| crystal | symmetry | system | theory | remark | result |
|---|---|---|---|---|---|
| OH-terminated monoclinic HfO₂(001) (7.6 bridging OH nm⁻²) | - | band of the bend of OH bonded to two Hf (mixed with the antisymmetric Hf-O stretch of OH bonded to two Hf; symmetric Hf-O stretch of OH bonded to two Hf; the 4th highest in wavenumber of 5 such; one mode per cell) at the reacting site before the step O-H* + HfCl4 → O-HfCl3* + HCl, 1.1 nm² cell | PBEsol | such values missed their lab check in r2SCAN+rVV10; less sure, as it couples to atoms that were held | vibrational frequency in the harmonic approximation 469 1/cm |
| ordered Hf₀.₅Zr₀.₅O₂ | Pc | oxygen-site vacancy adjacent to hafnium-site magnesium, an ordered alloy, in its lowest form at each charge | DD-r2SCAN | not checked against measurements | charge-state -2 relaxation volume, Fermi level pinned to the valence band edge -0.8 Å^3; relaxation volume in charge state -2 with the Fermi level at the conduction band minimum -5.1 Å^3; biaxial strain coefficient of the formation energy ((001) plane, tensile strain positive) in charge state -2, Fermi energy at the valence-band maximum 11 meV/%; strain derivative of the defect formation energy under uniaxial tension along [100], charge state -2, Fermi level at the VBM 47 meV/% |
| wurtzite GaN | P63mc | Be on Ga's site next to P on N's site, charge 0, Cs symmetry, local vibrational mode: the 6th highest of 6, mostly of atoms other than the defect's Be, in a phonon gap | r²SCAN | its lab check passed, but had no case like this | vibrational frequency in the harmonic approximation 366 1/cm |
| amorphous-phase TiSi₂O₆ | - | one NH3 molecule, at one cell's bottleneck, in a ring of 3 Ti, 6 Si and 9 O atoms, centred 2.25 Å from the nearest atom of the undisturbed glass, closest contact H to O 1.79 Å | r2SCAN+rVV10 | a learned potential made the glass; bonds of the glass change; counted from a lower form of the glass; a lower path may be missing | jump length across the barrier 2.2 Å; largest net host-atom displacement for the hop across the barrier 0.7 Å; Em of that single hop from its higher-energy site (coarser settings) 0.66 eV; migration energy Em for that individual jump from its deeper side, computed with coarser settings 0.85 eV |
| bare Mo(110) | - | Cl atom (in Cl4Ta; bonded to Ta, and to Mo of the surface; one of 2 alike) of the adsorbed product of the step TaCl5 → TaCl4* + Cl*, coverage 0.89 per nm² | RPBE ΔSCF on r2SCAN+rVV10 geometries | not checked against measurements; the product may have lower forms | ΔEB(Cl 2p3/2) + Φ(adsorbate-free surface), relative to the average over 5 Cl bonded to Ta in gaseous TaCl₅ -2.30 eV |
| Nb_3 on graphene | - | lowest form found, unreacted with the surface | rev-vdW-DF2 | the same calculation in r2SCAN+rVV10 missed its lab check | energy gain per atom on clustering of isolated adatoms (positive if clustering is favorable) 2.54 eV; single-atom removal energy, referenced to an isolated adatom on the surface 4.44 eV; E/atom above the bulk metal 3.13 eV |
| hydroxylated α-Al₂O₃(0001) (15.3 bridging OH/nm²) | - | band of the Mo-O stretch of O bonded to two Al and Mo (mixed with the Al-O stretch of OH bonded to two Al; Al-O stretch of O bonded to two Al and Mo; one mode per cell) at the reacting site after the step O-H* + MoOCl4 → O-MoOCl3* + HCl, 1.4 nm² cell | PBEsol | not checked against measurements; the product may have lower forms; less sure, as it couples to atoms that were held | IR intensity per cell from the dynamic dipole normal to the surface 89 km/mol |
| rearranged form of bare C54-TiSi2(001), after adsorbing 3.8 Br per nm² | - | reaction HBr(g) → Br(surface) + 1/2 H2(g), 1.57 nm² cell | r2SCAN+rVV10 | not checked against measurements; a rebuilt layer, which a real surface needn't reach | mean differential reaction energy over the range from zero to this coverage -1.94 eV |
| reaction TaCp(CO)4* → Ta(cyclo[CCHCHCHCH])(CO)4* + H* on N-terminated ε-TaN(10-11) | - | - | RPBE//rev-vdW-DF2 | this method puts whole depositions too far uphill; an adsorbate's ring lies on the surface, and has nearly left its metal | ΔE_rxn (species adsorbed separately) -1.00 eV |
| interstitial H near the interfaces of the Si(001)/SiO₂/Hf₀.₅Zr₀.₅O₂ stack | - | 0.7 Å into the amorphous SiO2 from interface 2, the first interface of SiO2 with Hf0.5Zr0.5O2, bonded to 1 O at charge +1, bonded to 1 Si at charge -1 | HISS | one site in one model; shallow levels aren't counted; includes a wider rearrangement of the stack; its depth differs with its charge | energetically favored charge state with EF at the VBM of silicon 1 e; charge state of lowest formation energy at the Si conduction band minimum -1 e |
| monoclinic zirconia | - | oxygen-site fluorine adjacent to oxygen-site fluorine, charge +1, spin 1/2, on the O site with 3 Zr at a mean 2.09 Å and the O site with 3 Zr at a mean 2.09 Å, about C1 symmetry, nucleus: Zr with 7 O at 2.07 to 2.27 Å, 3.28 Å from the atom with the most spin | HSE06 | hardly checked against measurements for such a metal; the orbital term is left out, and may be large; the isotropic part lacks core polarization | ⁹¹Zr dipolar hyperfine term T (A∥ = a_iso + 2T) -4.33 MHz |
| the reaction Si2Cl6* → 2 SiCl3* on Ni/Si-terminated NiSi(111) precovered with 1.9 (EtCp) per nm² | - | 1.54 nm² cell | harmonic transition-state theory on optB88-vdW//rev-vdW-DF2 | the same calculation in rev-vdW-DF2 missed its lab check on clean surfaces' barriers; a lower path, on which other bonds change too, may exist; no saddle, and the path may rise further; may be too fast, as any rise to the separated fragments isn't counted | log₁₀ of the forward rate constant kf (s⁻¹) at 200 °C 3.1; log₁₀ of the forward rate constant kf (s⁻¹) at 300 °C 5.1; log₁₀ of the forward rate constant kf (s⁻¹) at 400 °C 6.5; decadic logarithm of the reactive sticking coefficient at 300 °C in the absence of blocking by the layer -4.9 |
| β-Si3N4(0001) with 6.0 NH2 and 6.0 NH per nm² | - | reaction N-GaEt2* + N2H4 → N-GaEt(NHNH2)* + C2H6 (co-reactant's ligand exchange; following N-H* + GaEt3 → N-GaEt2* + C2H6; the grafted Ga is bonded to one N and one NH2 of the surface), 1.50 nm² cell | transition-state theory on HSE06-D3(BJ)//r2SCAN+rVV10 | r2SCAN+rVV10 missed its lab check on barriers | log10(kf/s⁻¹) at 100 °C starting from the adsorbed pre-reaction complex -8.9; log10(kf/s⁻¹) at 200 °C starting from the adsorbed pre-reaction complex -4.2; log10(kf/s⁻¹) at 300 °C starting from the adsorbed pre-reaction complex -1.1; log10(kf/s⁻¹) at 400 °C starting from the adsorbed pre-reaction complex 1.0 |
| Ni₂Al₃ | P3̄m1 | self-supporting film (orientation (112̄0), thickness 1.2 nm), 6 atomic layers, 300 K, current along [0001] | r²SCAN | not checked against measurements | ballistic conductance per width G/W at -0.2 eV relative to the Fermi level 10.2 G₀/nm; ballistic conductance per width G/W at -0.1 eV relative to the Fermi level 9.45 G₀/nm; ballistic conductance per width G/W at +0.1 eV relative to the Fermi level 7.94 G₀/nm; ballistic conductance per width G/W at +0.2 eV relative to the Fermi level 8.10 G₀/nm |
| SiO₂ on InGaZnO₄ (both amorphous, model 2) | - | O vacancy with added H (charge +3; 4.6 Å into the amorphous SiO2 from the interface; nearest its centre are O at 1.0 Å, H at 1.7 Å and Si at 2.0 Å) in a stack | PBEsol on HSE06 geometries | atoms' shifts narrowly missed their lab check; one small model of the interface; includes a wider rearrangement of the stack; atoms move off their sites; the passivant doesn't stay bonded at the defect | initial-state shift in the 1s binding energy of one oxygen atom caused by the defect centered 1.0 Å away 1.41 eV; initial-state shift in the 2p binding energy of one silicon atom caused by the defect centered 2.0 Å away 1.79 eV; defect-induced O 1s XPS binding energy shift in the initial-state approximation for the one atom of the lower-valued of 2 types located 2.3 Å from the center of the defect 1.97 eV; defect-induced ΔEB(O 1s) (initial state, one atom 2.3 Å from the defect center, higher of 2 distinct values there) 3.86 eV; initial-state shift in the 1s binding energy of one oxygen atom caused by the defect centered 2.5 Å away 1.54 eV; initial-state shift in the 2p binding energy of one silicon atom caused by the defect centered 2.7 Å away 2.23 eV |
| Sb(N(CH₃)₂)3(g) + CH₃OH(g) → Sb(N(CH₃)₂)2(CH₃O)(g) + HN(CH₃)₂(g) | - | - | PBE0-D3(BJ)//ωB97X-D3(BJ) | the same calculation in ωB97M-V missed its lab check on activation energies | ΔH‡(298 K) relative to separated reactants on the singlet surface 4.2 kJ mol⁻¹ |
| reaction AlH(iPr-amd)* → AlH* + iPr-amd* on Al-terminated NiAl(100) | - | iPr-amd: N,N'-diisopropylacetamidinate | rev-vdW-DF2 | the barrier may be too low, as DFT didn't follow the whole path | r(Al···N) of the scissile bond in the transition structure 2.47 Å; magnitude of the TS imaginary frequency with the slab atoms held fixed 46 1/cm; Bader charge on the adsorbate in the transition state (net) -0.95 e; ΔZPE‡ (forward) 0.01 eV |
| a-In–Ga–Zn–O with cation ratio In:Ga:Zn = 2:1:2 | - | O atom (bonded to 1 In, 1 Ga and 1 Zn at 1.83 to 2.10 Å), defect-free, quenched sample 7 | r²SCAN | such values missed their lab check; a learned potential made the glass | NQCC C_Q for ¹⁷O 5.44 MHz; EFG tensor asymmetry 0.53 |
| gallium zinc oxide (amorphous, 1 Ga per 1 Zn) | - | Zn atom (bonded to 4 O at 1.88 to 2.13 Å), defect-free, quenched sample 5 | HSE06 on r2SCAN geometries | such values missed their lab check; a learned potential made the glass | nuclear quadrupole coupling constant C_Q of ⁶⁷Zn 31.3 MHz |
| a free-standing (0001) film of 4 cation layers cut from hexagonal (P-3m1) La2O3 | - | indexed on a 3.9 × 3.9 × 6.1 Å cell, 2×2 cell, with 2 × (O added as a peroxide) on each face per 53 Å² cell | HSE06 on r2SCAN+rVV10 geometries | not checked against measurements | specific surface energy (mean of both faces, relative to the crystal and free O2 at 0 K) 0.75 J m-2; ΔE with bulk hexagonal (P-3m1) and free O₂ at 0 K as references 314.1 meV per cation; ΔE_rxn for bare film + O₂ → surface peroxide, per O added (negative if exothermic) 0.048 eV; absolute vacuum-level difference between the two surfaces 0.00 eV; ionisation potential shift relative to the clean slab (measured from the bulk valence band maximum, averaged over the two faces) -0.16 eV |
| transfer of one hydrogen atom from AlH(CH₃)₂* to the surface, leaving Al(CH₃)₂*, on RhAl(110) (Al/Rh-terminated, 3.0 preadsorbed CH₂CHCH₂/nm²) | - | 1.01 nm² cell | RPBE//rev-vdW-DF2 | - | ETS − EIS, with the adsorbed reactant as initial state 0.14 eV; Ea,rev (from separately adsorbed products) 0.32 eV; ETS relative to the gas-phase reactant -1.10 eV |
| molybdenum mononitride | Pnma | niobium diffusion by exchange with a vacancy, on Mo's site, paired with a vacancy of Mo, axes b < c < a | RPBE on r2SCAN geometries | the same calculation in r2SCAN missed its lab check; the perfect host can distort, which makes this less sure | Q at fixed vacancy concentration 2.70 eV |
| bare (010)-oriented β-Ga₂O₃ surface | - | Mo atom (bonded to 6 C, and to Ga of the surface) of intact adsorbed Mo(CO)6, coverage 0.73 per nm² | r2SCAN on r2SCAN+rVV10 geometries | the surface is metastable, as it has a lower form | Bader charge on Mo in the ground state 1.34 e; Bader charge of Mo with the core hole (hole charge included) 1.02 e; Bader electron gain ΔN of the adsorbate in response to core ionization (overestimates the transferred charge) 0.29 |
| (Sc, Li)-codoped rock-salt MgO (1 Sc and 1 Li replacing Mg, 16 formula units) | - | lowest arrangement found, stress-free, space group I4/mmm | LDA | not checked against measurements | computed VBM–CBM gap 5.13 eV |
| α-cristobalite SiO₂(101) surface with 4.9 single silanols/nm² | - | etch step (*O)3SiF + Cl2(g) → (*O)2SiClF + *OCl (Cl2 breaking the Si-O back bond), 1.63 nm² cell | r2SCAN+rVV10 | charges from the smooth valence density | Bader charge of the reacting Si atom at the transition state 3.21 e; Bader charge of the reacting O atom at the transition state -1.24 e |
| a-In–Ga–Zn–O with cation ratio In:Ga:Zn = 3:1:2 | - | Ga atom (neighbours O at 1.83, 1.87, 2.00 and 2.11 Å; H at 1.71 Å; nearest metal In at 2.87 Å; 1.71 Å from the defect) at an O vacancy holding one H (charge +1; as H on metal; the missing O was bonded to 3 In and 1 Ga; nearest metals Ga at 1.9 Å, In at 2.2 Å, In at 2.3 Å, In at 2.7 Å and Zn at 3.0 Å) | HSE06 ΔSCF on r2SCAN geometries | not checked against measurements; a learned potential made the glass; without the cell's charged background, about 0.2 eV higher per unit of positive charge | Ga 2p XPS binding energy shift vs. the mean over Ga atoms in the defect-free film -0.03 eV |
| wurtzite-type Al₀.₇₅Sc₀.₂₅N containing O at 6.25% of anion sites and charge-balancing cation vacancies at 2.08% of cation sites | - | (0001) film at -1% biaxial strain, one quasi-random Al35Sc12N45O3 cell, uniform polarization reversal through the layered hexagonal structure | r2SCAN+rVV10 | - | V‡ per cation site 19.89 Å^3; axial ratio c/a of the saddle-point configuration 1.416; computed VBM–CBM gap (at the transition state) 2.27 eV |
| indium phosphide | F4̄3m | Al_In at the P core of the 90° Shockley partial dislocation, Burgers vector 1/6⟨112⟩, line along ⟨110⟩, glide plane (111), core structure: glide set, with the double-period reconstruction, one defect per 16.7 Å of line | dielectric-dependent r2SCAN hybrid on r2SCAN geometries | the same calculation in r2SCAN missed its lab check in Si | Eb to the dislocation (q = 0, Eb > 0 attractive) 0.19 eV |
| vacant O site in amorphous In–Ta oxide (In:Ta = 5:1) | - | mean over sites | HISS | a learned potential made the glass; not checked against measurements; single trapped electrons weren't searched, and may be lower in hybrids; at some sites another trap is over 1 eV lower | ε(+2/0) below the CBM, with both charge states at the same site 0.32 eV |
| Si(CH3)2(OC(CF3)(CHC(CF3)(O))) adsorbed on Cu(111) | - | - | rev-vdW-DF2 | - | shortest interfacial Si–Cu bond, adsorbate Si to surface Cu 2.39 Å; shortest interfacial C–Cu bond, adsorbate C to surface Cu 2.09 Å; shortest interfacial O–Cu bond, adsorbate O to surface Cu 2.11 Å; length of the C–Si bond in the adsorbed state 1.88 Å; length of the Si–O bond in the adsorbed state 1.69 Å; max. O-C bond length (adsorbate) 1.39 Å |
| bare Pd(111) surface | - | surface Pd atom (bonded to 9 Pd, and to C and Al of the adsorbate; 0.2 Å above the adsorbate-free surface's top heavy atom) beside the adsorbed product of the step AlMe3 → AlMe2* + Me*, coverage 0.95 per nm² | PBEsol ΔSCF on r2SCAN+rVV10 geometries | its lab check passed, but had no case like this; the product may have lower forms | Pd 3d5/2 core-level binding energy relative to EF (calibrated against one experimental peak) 335.87 eV; XPS chemical shift of Pd 3d5/2 from the substrate component 0.78 eV |
| 4H-silicon carbide | - | silicon-site vacancy adjacent to carbon-site boron, on the hexagonal site of Si and the quasi-cubic site of C, net spin 2 μB at charge -1 and 1 μB at charge -2 | HSE06 + one-dimensional multiphonon theory | the same atoms are lower as another defect; the carrier changes its orbital on the way; from an extrapolated curve; such values missed their lab check badly, and real capture can be far faster | direct non-radiative multiphonon capture cross-section for electrons at 300 K, defect initially in charge state -1 1.4e-18 cm²; direct non-radiative multiphonon capture cross-section for electrons at 150 K, defect initially in charge state -1 3.2e-19 cm²; direct non-radiative multiphonon capture cross-section for electrons at 450 K, defect initially in charge state -1 3.3e-18 cm²; electron capture coefficient Cn at 300 K by direct multiphonon capture, initial charge state -1 2.8e-11 cm³/s; activation energy of the electron capture cross-section near 300 K, charge state -1 0.05 eV |